When near-interfacial V_O defect with one H atom added, a-SiO2 on a-InGaZnO4, model #2 (6.6 Å into the amorphous InGaZnO4 from interface 1) is calculated with hybrid DFT (HSE06) (remark: one site in one model; the passivant doesn't stay bonded at the defect; its depth differs with its charge), the net spin magnetic moment in charge state +3 is 0.00 μ_B, the minimum bond length at the H atom (H–O bond), charge state +3 is 0.986 Å and the IAO charge of the H atom, charge state +3 is 0.38 e. When the oxygen monovacancy in the near-interface region of nitrogen-incorporated SiO2 on the 4H-SiC polar faces (4.6 Å into the amorphous SiO2 from interface 1, the Si face, (0001), of 4H-SiC against nitrided SiO2, at a site bonded to 2 Si) is calculated with hybrid DFT (HSE06) (remark: one site in one model), the net spin magnetic moment in charge state +1 is 1 μ_B, the shortest Si···Si separation across the vacancy, charge state +1 is 4.33 Å and the Hirshfeld spin moment of the Si atom carrying the most spin, charge state +1 is 0.66 μ_B. When an O vacancy near the interface of SiO2 on Si(001) under 1.5% biaxial compression (2.7 Å into the amorphous SiO2 from interface 1, at a site bonded to 2 Si) is calculated with hybrid DFT (HSE06) (remark: one site in one model), the net spin magnetic moment in charge state 0 is 0.00 μ_B and the shortest Si···Si separation across the vacancy, charge state 0 is 2.39 Å.